Simulation summary

compound & case & functional & remark & removal energy (at the easiest site found, with any ligands taken from the surface) [eV] \\
\hline
initially unpassivated molybdenum (100) surface with fluorine adsorbed to an areal density of 20.2 atoms/nm² & removal of one surface atom as MoF3(g), surface unit cell of 0.79 nm² & rev-vdW-DF2//r²SCAN+rVV10 & not checked against measurements; a rebuilt layer, which a real surface needn't reach; an upper bound; r2SCAN+rVV10's magnetism here may be an artefact & 3.31 \\
α-cristobalite SiO2(101) with 4.9 Q3 silanols per nm² before adsorption, after taking up 4.9 HF per nm² & removal of one surface atom as H2O(g), surface unit cell of 1.63 nm² & rev-vdW-DF2//r²SCAN+rVV10 & not checked against measurements; an upper bound & 0.63 \\